DFT results

With hybrid DFT (HSE06), we obtain for a film with its surfaces parallel to the (110) planes of Mn-Pt-Al compound MnPt2Al (about 12 Å thick, with Ga for the outermost Al) a density of electronic states g(E) within roughly 0.2 eV on either side of the Fermi level of 0.291 states/eV per atom, a spin polarization ratio near the Fermi energy of -9.87 % and a maximum spin magnetic moment on a single atom of 4.551 Bohr magnetons.
With DFT (PBEsol), we obtain for the Mg-Y-Zn-Al compound Mg3Y3Zn2Al (P-62m, no. 189) a density of electronic states g(E) within roughly 0.2 eV on either side of the Fermi level of 0.597 states/eV per atom.
Calculations on a film with its surfaces parallel to the (010) planes of Y6N5F (about 10 Å thick ({110} on the underlying cubic axes), with In for the outermost Y) with DFT (PBEsol) yield a density of electronic states g(E) within roughly 0.2 eV on either side of the Fermi level of 0.165 states/eV per atom.
Calculations on Ca2La3Ir2 (C2/m) with DFT (PBEsol) yield a density of electronic states g(E) within roughly 0.2 eV on either side of the Fermi level of 0.771 states/eV per atom.
Calculations on the (110) face of cobalt palladium arsenide (CoPdAs6) (C2/m, no. 12) (8.9 Å film) with hybrid DFT (HSE06) yield a density of electronic states g(E) within roughly 0.2 eV on either side of the Fermi level of 0.196 states/eV per atom.
With SCAN+rVV10, we obtain for the (11-20) face of Ag-In compound AgIn3 (P-6m2, no. 187) (8.1 Å film) a density of electronic states g(E) within roughly 0.2 eV on either side of the Fermi level of 0.425 states/eV per atom.
Calculations on the (11-20) surface of Nb2WMoC4 (P3m1) (7.4 Å film) with hybrid DFT (HSE06) yield a density of electronic states g(E) within roughly 0.2 eV on either side of the Fermi level of 0.382 states/eV per atom.
With DFT (PBEsol), we obtain for the (100) face of uranium iridium silicide (UIr2Si2) (P4/nmm, no. 129) (4.1 Å film) (remark: not the ground state) a density of electronic states g(E) within roughly 0.2 eV on either side of the Fermi level of 1.379 states/eV per atom, a spin polarization ratio near the Fermi energy of 66.65 % and a maximum spin magnetic moment on a single atom of 1.568 Bohr magnetons.